CH3 adsorbed on F-precovered Mo(110) with 10.7 F atoms per nm², 1.12 nm² cell
functional: rev-vdW-DF2
remark: the layer has a lower arrangement that the search missed
net Bader charge of the adsorbate: -0.35 e
ΔΦ_ads: -0.21 eV
highest unscaled harmonic adsorbate frequency ω_max: 2926 cm⁻¹

amorphous Al2O3 with 7.2 OH per nm², WCl5 adsorbed on a full inhibitor layer of acetylacetone (enol) (bound by Hacac + OH* → C5H7O2* + H2O; 3.6 per nm²), less one molecule per cell,, 1.11 nm² cell
functional: transition-state theory on optB88-vdW//r2SCAN+rVV10
remark: not checked against measurements; one patch of a glass that a learned potential made; the slab has a lower form; with estimated vibrations
molecular desorption activation energy from the local Arrhenius slope at 400 °C: 1.10 eV
log10 k_des (k_des in s⁻¹) for desorption of the intact molecule at 250 °C: 7.5
log10 k_des (k_des in s⁻¹) for desorption of the intact molecule at 400 °C: 9.8
log10 k_des (k_des in s⁻¹) for desorption of the intact molecule at 550 °C: 11.3

Ga⁺ + H + 2e⁻ channel of gas-phase GaH electron ionization
functional: ωB97M-V//ωB97X-D3(BJ)
remark: not checked against measurements
thermodynamic threshold energy at 0 K: 8.71 eV

β-silicon nitride, silicon-site lithium, charge -3
functional: DFT (r2SCAN)
Li–N interatomic distance (4 closest N neighbours): 1.90 angstrom
force constant k of the Li–N stretch (4 nearest N atoms): 4.3 eV/Å²

clean RuAl(110) surface, C atom (bonded to 3 H and B) of intact adsorbed BMe3, coverage 1.00 per nm²
functional: r2SCAN ΔSCF on r2SCAN+rVV10 geometries
remark: its lab check passed, but had no case like this
carbon 1s electron binding energy below the Fermi level after calibration against a single experimental peak: 283.37 eV

breaking of the Si-N bond of the SiN_x model cluster Si(NH2)2(OH)-NHSiH3 by the H3PO4/H3O⁺ pair in water, 3 further explicit waters, etchant at 1 mol/L, its parts already together, associative path
functional: r2SCAN-D4/SMD//B3LYP-D4
remark: this method missed its lab check; the change with temperature is unreliable; probably overstates the barrier, as another protonated group would leave first; ωB97M-V's Si-N barriers are far below those from measured etch rates
log10 of the Eyring rate constant per bond (s⁻¹) at 80 °C and 1 M preassociated etchant: 5.7
log10 of the Eyring rate constant per bond (s⁻¹) at 160 °C and 1 M preassociated etchant: 7.3

clean tungsten (110) surface, reaction Hf(NMe2)4 → Hf(NMe2)3* + NMe2* (Hf(NMe2)4 = tetrakis(dimethylamido)hafnium) at a full inhibitor layer of trimethoxy(propyl)silane (bound by Si(nPr)(OMe)3 → SiC5H13O2* + CH2O* + ½ H2; 2.0 per nm²), 1.48 nm² cell, gas at 10 Pa
functional: transition-state theory on r2SCAN+rVV10
remark: not checked against measurements; the inhibitors move aside, over an unknown barrier; the product can fall back, so it assumes a further step that takes 1 s; with estimated vibrations
log10 of the net rate per site in s⁻¹ at 150 °C, ignoring competing reactions: -19.8
log10 of the net rate per site in s⁻¹ at 250 °C, ignoring competing reactions: -19.8
log10 of the net rate per site in s⁻¹ at 350 °C, ignoring competing reactions: -19.7

the gas-phase protolysis MoCp(CO)2(NO) + CH3OH → Mo(CH3O)(CO)2(NO) + CpH
functional: transition-state theory with Eckart tunneling on r2SCAN-D4//ωB97X-D3(BJ)
remark: the same calculation in ωB97M-V missed its lab check on rates
log10 of the bimolecular rate constant in cm³/(molecule·s) at 100 °C (high-pressure limit): -29.0
log10 of the bimolecular rate constant in cm³/(molecule·s) at 200 °C (high-pressure limit): -26.0
log10 of the bimolecular rate constant in cm³/(molecule·s) at 300 °C (high-pressure limit): -24.0
log10 of the bimolecular rate constant in cm³/(molecule·s) at 400 °C (high-pressure limit): -22.5

Si0.5Ge0.5(100)-2×1 with one H saturating the dangling bond of each dimer atom, etch step (*Si)2SiF2 + HF(g) → (*Si)SiF3 + *SiH (HF breaking the Si-Si back bond; once the site has reacted with 1 HF), at the Si that starts bonded to F at 1.60, F at 1.61, Si at 2.34 and Si at 2.35 Å, whose 2.35 Å bond breaks, 1.22 nm² cell
functional: HSE06-D3(BJ)//r2SCAN+rVV10 with a ωB97M-V cluster correction
remark: r2SCAN+rVV10 missed its lab check on barriers; a lower path may exist; one random arrangement of the alloy
reaction barrier measured from the adsorbed initial state: 1.80 eV
transition state energy ETS referenced to the free reactants: 1.53 eV
reverse barrier height: 2.84 eV

ruthenium (space group P63/mmc), isolated [2-1-10] wire in vacuum, 1.51 nm in diameter,, 36 atoms per repeat
functional: PBEsol on rescaled r2SCAN geometries
remark: this method missed its lab check on elements' work functions
Φ: 4.85 eV

the aqueous oxidation of the Si-Si bond of SiH2(OH)-SiH2BH3⁻ (a cluster model of boron-doped silicon) by H2O2, 3 further explicit waters, etchant at 1 mol/L, multistep oxidation
functional: B3LYP-D4/C-PCM
remark: this method missed its lab check
increase in Gibbs energy at 25 °C across the pair of points setting the barrier in ωB97M-V: 110.2 kJ mol⁻¹

gas-phase reaction SnH3Cl → SnH3 + Cl
functional: r2SCAN-D4//PBE0-D3(BJ)
BDE_298: 383.3 kJ mol⁻¹

zinc-blende boron nitride, nitrogen-site oxygen, net spin 1 μB at charge 0 and 0 μB at charge -1
functional: hybrid DFT (HSE06)
remark: one charge is never the lowest (negative U); such barriers missed their lab check, and real ones can be far lower
classical e⁻ capture barrier (CCD curve crossing, q_initial = 0): 0.33 eV

BaTiO3 (perovskite, 8 f.u.) with Y-for-Ba substitution (×2) and Ba vacancy (×1), lowest arrangement found, stress-free, space group P4mm, pseudocubic axes a ≤ b ≤ c
functional: r2SCAN+rVV10
remark: not checked against measurements; functionals give different forms of the perovskite cell
lattice parameter a: 3.860 angstrom
b: 3.860 angstrom
c lattice parameter: 4.229 angstrom
V_cell/Z: 63.02 Å³
mean metal–anion–metal bridging angle between octahedra: 160.0 °

Si-terminated bare CoSi2(111) surface (outermost trilayer Si-Co-Si), Cl atom (bonded to Si and Co of the surface) of reacted ZrCl4 (split into Cl3Zr (on Co and Si) and Cl (on Co and Si)), coverage 0.91 per nm²
functional: r2SCAN+rVV10
remark: other products may be lower
Cl(adsorbate)-Si(surface) bond distance: 2.16 angstrom
Cl(adsorbate)-Co(surface) bond distance: 2.42 angstrom
z coordinate relative to the highest non-hydrogen atom of the slab without adsorbate: 1.6 angstrom

clean surface of InGaZnO4 in the amorphous phase, surface Zn atom (bonded to 3 O, and to C of the adsorbate; 1.6 Å below the adsorbate-free surface's top heavy atom) beside intact adsorbed InEt3, coverage 0.86 per nm²
functional: HSE06 ΔSCF on r2SCAN+rVV10 geometries
remark: its lab check passed, but had no case like this; one small patch, and a learned potential made the glass; its calibration, in a metal, may not carry over; at best metastable, as a reacted form is lower
Zn 2p3/2 XPS binding energy referred to the vacuum level of the surface before adsorption and calibrated to a single measured peak: 1027.44 eV

Sn(NCO)3⁺ + NCO + 2e⁻ channel in electron ionization of gas-phase Sn(NCO)4
functional: B2GP-PLYP-D3(BJ)//ωB97X-D3(BJ)
remark: not checked against measurements
thermodynamic threshold energy at 0 K: 12.25 eV

4H-SiC (space group P63mc), P on Si's site, 4H polytype, quasi-cubic (k) Si site, charge +1, no free-carrier scattering, 1e20 defects/cm³
functional: r2SCAN + T-matrix and Boltzmann transport
remark: this method missed its lab check on dopants that give free carriers; the defect's scattering is probably a little low
phonon thermal conductivity normal to the c-axis at 300 K: 442 W/mK
phonon thermal conductivity parallel to the c-axis at T = 300 K: 357 W/mK

gas-phase reaction Ge(NHMe)4 → GeH(NHMe)3 + HN=CH2
functional: ωB97M(2)//PBE0-D3(BJ)
remark: not checked against measurements
298 K reaction enthalpy: 129.6 kJ mol⁻¹

dried a-SiO2 with strained, exposed Si atoms and 1.4 free OH groups per nm², Hf atom (in HfI4; bonded to 4 I, and to O of the surface) of reacted HfI4 (inserted into a surface Si-O bond), coverage 0.69 per nm²
functional: r2SCAN+rVV10
remark: one small patch, and a learned potential made the glass; the surface is metastable, as it has a lower form; other products may be lower
min. Hf-I bond distance: 2.71 angstrom
largest bonded Hf–I distance: 3.10 angstrom
Hf(adsorbate)-O(surface) bond distance: 1.94 angstrom
z coordinate relative to the highest non-hydrogen atom of the slab without adsorbate: 1.7 angstrom

hexagonal lanthanum oxide, vacancy–aluminum complex (v_O–Al_La), in its lowest form at each charge
functional: hybrid DFT (HSE06)
remark: the supercell may bias an open shell's anisotropy; not checked against measurements
lowest eigenvalue of the elastic dipole tensor in charge state +1, with the Fermi level at the VBM (positive for lattice expansion): -10.4 eV
middle principal elastic dipole moment at charge +1, Fermi level at VBM (sign convention: positive expands the crystal): -6.3 eV
P_max(q = +1, EF = E_VBM), largest eigenvalue of the elastic dipole tensor (positive = expansion): 3.2 eV

the gas-phase reaction cyclo[CH(CH(CH3)2)CH2CH2CH(CH3)CH2CH2] → cyclo[CH(CH3)CH2CH2CHCH2CH2] + CH3CHCH3
functional: RPBE//PBE0-D3(BJ)
remark: not checked against measurements
ΔHr(T = 298 K): 262.0 kJ mol⁻¹

dissociation of adsorbed CH2OH into adsorbed HCHO and H on Si/Ti-terminated C54 TiSi2(131) (a < b < c setting)
functional: harmonic transition-state theory on RPBE//rev-vdW-DF2
log₁₀ of the forward rate constant kf (s⁻¹) at 200 °C: 8.1
log₁₀ of the forward rate constant kf (s⁻¹) at 300 °C: 8.9
log₁₀ of the forward rate constant kf (s⁻¹) at 400 °C: 9.4
common logarithm of the rate constant of the back reaction in s⁻¹ per site, at 300 °C and unit coverages: 3.1

bare NiSi (010) substrate (Pnma axes, b < a, c), surface Ni atom (bonded to 4 Si, and to S of the adsorbate; 0.1 Å above the adsorbate-free surface's top heavy atom) beside intact adsorbed COS, coverage 0.89 per nm²
functional: r2SCAN+rVV10
remark: the thin slab distorts; the surface is metastable, as it has a lower form
min. Ni-Si bond distance: 2.23 angstrom
largest bonded Ni–Si distance: 2.33 angstrom
substrate–adsorbate bond distance d(Ni–S): 2.40 angstrom

clean TiN(100) surface, full inhibitor layer of thiophene (bound by thiophene → C4H3S* + ½ H2), 1.78 nm² cell, 3.9 molecules per nm²
functional: optB88-vdW//r2SCAN+rVV10
remark: r2SCAN+rVV10 missed its lab check on layers' densities and losses; its electronic state is in doubt; this layer may not form
average reaction energy per molecule: -0.46 eV
reaction energy for reinstating the most weakly bound molecule in the layer: -0.49 eV

gas-phase dissociation HfCl(OMe) → HfCl + OCH3
functional: CCSD(T)//ωB97X-D3(BJ)
remark: not checked against measurements; the spin-orbit correction may lower a closed shell slightly too much
bond dissociation energy at 0 K: 5.45 eV

monoclinic (P21/c) HfO2 with Sr on 3.12% of the cation sites and compensating vacancies on 1.56% of the O sites, clamped to the polar phase's (001) plane at +3% biaxial strain, in its own lowest orientation, one quasi-random Hf31SrO63 cell
functional: r2SCAN+rVV10
remark: not checked against measurements
one third of the trace of the static dielectric tensor at fixed strain: 17.9
εr,⊥ (static, clamped), long axis and twofold axis in the film's plane: 19.5
average high-frequency dielectric constant ε∞: 4.51
smallest eigenvalue of the static εr tensor at zero strain change: 15.3
intermediate principal clamped static permittivity ε^S: 18.7
highest principal static k value at fixed strain: 19.6

amorphous Si2N2O with 1.7 NH2, 3.4 OH and 3.4 NH per nm², methylsilane adsorbed, 1.18 nm² cell
functional: transition-state theory on HSE06-D3(BJ)//r2SCAN+rVV10
remark: not checked against measurements; one patch of a glass that a learned potential made; the slab has a lower form
molecular desorption activation energy from the local Arrhenius slope at 250 °C: 0.36 eV
log10 k_des (k_des in s⁻¹) for desorption of the intact molecule at 150 °C: 10.7
log10 k_des (k_des in s⁻¹) for desorption of the intact molecule at 250 °C: 11.6
log10 k_des (k_des in s⁻¹) for desorption of the intact molecule at 350 °C: 12.1
log10 k_des (k_des in s⁻¹) for desorption of the intact molecule at 450 °C: 12.5

MoSi2, step along [3-31] on the (110) surface, C11b structure, unreconstructed, one layer high, from the vicinal (5 4 -3) surface with terraces 10.2 Å wide, for the Mo atom with 6 neighbours within 3.13 Å
functional: DFT-PBEsol
atomic shift from the bulk-truncated position perpendicular to the vicinal plane (positive toward the vacuum): -0.11 angstrom
average relative bond-length change Δd/d_bulk: -3.2 %
centre of gravity of the occupied d states referenced to the Fermi energy: -2.18 eV

aqueous cleavage of the Al-N bond of [Al(OH)3-NH2]⁻ (a cluster model of AlN in an alkali) by H2O2 (keeping its O-O bond), 3 further explicit waters, etchant at 1 mol/L, a path on which the metal first binds the new group
functional: r2SCAN-D4/SMD//B3LYP-D4
remark: this method missed its lab check; the change with temperature is unreliable; the metal has fewer neighbors than in many solids, so may react far more easily than its film; the metal may hold too few waters; ωB97M-V's barriers on metals are below measured ones
log10(k_Eyring/s⁻¹) per bond at 80 °C with 1 mol/L etchant: 7.0

the reaction Si(CH3)2(OC(CH3)(CHC(CH3)(O)))* → Si(CH3)(OC(CH3)(CHC(CH3)(O)))* + CH3* on Ni(111)
functional: harmonic transition-state theory on r2SCAN+rVV10//rev-vdW-DF2
remark: the same calculation in rev-vdW-DF2 missed its lab check on barriers
log₁₀ of the forward rate constant kf (s⁻¹) at 200 °C: 9.0
log₁₀ of the forward rate constant kf (s⁻¹) at 300 °C: 9.6
log₁₀ of the forward rate constant kf (s⁻¹) at 400 °C: 10.0
common logarithm of the rate constant of the back reaction in s⁻¹ per site, at 300 °C and unit coverages: 7.5

Si(100)-(2×1) with two F atoms per dimer, one at each end, surface Si atom (bonded to F and 2 Si, and to C of the adsorbate; 1.4 Å below the adsorbate-free surface's top heavy atom) beside reacted acetic acid (inserted into a surface Si-Si bond), coverage 0.85 per nm²
functional: PBEsol ΔSCF on r2SCAN+rVV10 geometries
remark: other products may be lower
Si 2p3/2 XPS binding energy referred to the vacuum level of the surface before adsorption and calibrated to a single measured peak: 106.83 eV
silicon 2p3/2 core-electron binding energy shift (ΔCEBE) from the same level in the substrate: 1.20 eV